Computed values

TASK predicts that a (1 0 0)-oriented surface of rubidium uranate (I4/mmm, No. 139) (8.7 Å film) has an electron affinity of 1.6 eV.

GAM gives a neutral Ga-on-Sc antisite in YScGa (P4/nmm) (24-atom cell, from the pure elements) (remark: doubtful: it includes the strain energy of another functional's geometry) a formation energy of -0.8 eV.

DFT-HSE06 gives a (0 1 0)-oriented surface of InAlPSb (Cc, No. 9) (17.0 Å film) a mean distance to the nearest neighbour of 2.491 Å, a distance between the film's outermost nuclei of 15.72 Å and a shortest distance between two atoms of 2.338 Å.

HISS gives F substituting for O in Hf3O (P6322) (1 in 6) a density of states within about 0.4 eV of the Fermi level of 0.363 states/eV per atom.

HSEsol gives FePt2 (P63/mmc) a magnetic moment of 1.4 μB/atom.

DFT-PBEsol predicts that Sc2Co3Cu4 (Fmmm) has a magnetic moment of 0.3 μB/atom.

DFT-r2SCAN gives ordered Zr2.5Ti2.5Ge3 (Amm2, No. 38) a density of states within about 0.4 eV of the Fermi level of 0.584 states/eV per atom.

DFT-HSE06 predicts that v_S[0] (next to 2 In, 1 Mg and 1 Sn) in MgSnIn4S8 (R3m, No. 160) (28-atom cell) (remark: doubtful: the average over energy may be far from the value at the Fermi level itself, and can even change the other way) has a density of states within about 0.4 eV of the Fermi level of 0.014 states/eV per atom.

DFT-r2SCAN predicts that Ag8As (I4/mmm) has a lattice constant a of 8.707 Å and a lattice constant c of 4.147 Å.

PBEsol+SOC predicts that P_Se (site 2 of 2) in Sn4PtS8Se2 (Cm, No. 8) (1 in 4) has a net spin moment of the cell of 0.995 μB, a largest spin moment on one atom of 0.214 μB and a largest orbital moment on one atom, in size of 0.005 μB.

r2SCAN+SOC gives a (1 1 0)-oriented surface of TaMo2 (P4/mmm, No. 123) (9.0 Å film) (remark: doubtful) a density of states within about 0.2 eV of the Fermi level of 0.698 states/eV per atom.

DFT (LDA) gives As substituting for Te (site 5 of 5) in Zr4SnSe5Te5 (P3m1) (1 in 15) a density of states within about 0.4 eV of the Fermi level of 0.297 states/eV per atom.

DFT-PBEsol gives Au substituting for Ag in WPd2Ag (P4/mmm) (25% Au) a density of states within about 0.4 eV of the Fermi level of 0.558 states/eV per atom.

DFT-HSE06 predicts that a (1 1 0)-oriented surface of Nb5Mo4 (I4/mmm, No. 139) (13.6 Å film) (remark: doubtful: it includes the strain energy of another functional's geometry) has a surface energy of 2.7 J/m2.

N12 predicts that Ni_Ga in AgCd2GaS4 (Pmn2_1, No. 31) (1 in 4) has a net spin moment of the cell of 2.999 μB and a largest spin moment on one atom of 1.323 μB.

r2SCAN+rVV10 gives N_O (site 2 of 3) in Sr2HfPbO6 (P2_1/c, No. 14) (1 in 24) a net spin moment of the cell of 1 μB and a largest spin moment on one atom of 0.742 μB.

DFT-r2SCAN gives P_Te in ordered BeSe0.5Te0.5 (I-42d, No. 122) (1 in 16) a substitution energy of 1.3 eV.

DFT-PBEsol gives Co3PtPd2 (C2/m, No. 12) a volume of 13 Å³/atom.

DFT-PBEsol gives a (1 1 0)-oriented surface of Sc4AuSe3 (P2/c, No. 13) (9.8 Å film) a surface energy of 1.1 J/m2.

DFT-HSE06 predicts that a slab model of the (110) surface of MnPd4Cu4 (about 11 Å thick (on the ordered crystal's own axes), with Ag for the outermost Cu) has a magnetic moment of 0.5 μB/atom.

rVV10 predicts that NbSn2S4Se2 (C2/m, No. 12) has a density of states within about 0.2 eV of the Fermi level of 0.320 states/eV per atom, a shear modulus (Hill average) of 20.18 GPa, a Young's modulus (Hill average) of 51.03 GPa and a Poisson's ratio (Hill average) of 0.264.

TM gives Na2MgZrSe4 (P2/m, No. 10) a hole mass (harmonic mean over directions) of 0.443 m_e.

DFT-r2SCAN gives P_N in Zr2TiMo3N6 (P312, No. 149) (1 in 18) (remark: doubtful: the cells may differ in a second way, such as a distortion that only some of them made, so their differences needn't come from the stated change) a lattice constant a of 5.159 Å, a lattice constant c of 5.739 Å, a mean distance from the doped site to its 6 nearest neighbours of 2.396 Å and a change in volume per atom of 3.571 %.

HISS gives a (10-11)-oriented surface of MgBe2N2 (P-3m1, No. 164) (6.8 Å film) (remark: doubtful: it includes the strain energy of another functional's geometry) a surface energy of 1.2 J/m2.

DFT-r2SCAN gives Ca_Sr in Sr2MgGa3Al4 (C222, No. 21) (1 in 6) a density of states within about 0.4 eV of the Fermi level of 0.241 states/eV per atom.

DFT-PBEsol predicts that v_K[0] in KBi2SbO6 (R3, No. 146) (40-atom cell) (remark: doubtful: the moment doesn't fit the electron count, so bands are partly filled on this k-mesh) has a net spin moment of the cell of 0.751 μB and a largest spin moment on one atom of 0.092 μB.

DFT-PBEsol gives Ga_Mn[0] in MnCo3Ga2 (P-3m1, No. 164) (36-atom cell, from the pure elements) a formation energy of -0.3 eV.

DFT-PBEsol predicts that CsClF6 (R-3, No. 148) has a theoretical band gap of 3.5 eV.

DFT-r2SCAN predicts that the (100) surface of Re3Ru (Imm2) (5.5 Å film) has a density of states within about 0.2 eV of the Fermi level of 0.884 states/eV per atom.

DFT-HSE06 gives a (0 0 1)-oriented surface of BaNiSn (P2_13, No. 198) (13.7 Å film) a density of states within about 0.2 eV of the Fermi level of 0.263 states/eV per atom.

r2SCAN+SOC gives Bi_Cu in CZTSe (I-42m, No. 121) (1 in 10) (remark: doubtful) a substitution energy of 2.3 eV.

r2SCANh predicts that Mo_Ca in monocalcium aluminate (P2_1/m, No. 11) (1 in 4) has a theoretical widest gap near the Fermi level of 3.218 eV, a theoretical gap between filled and empty levels of 3.218 eV, a net spin moment of the cell of 4 μB and a largest spin moment on one atom of 2.437 μB.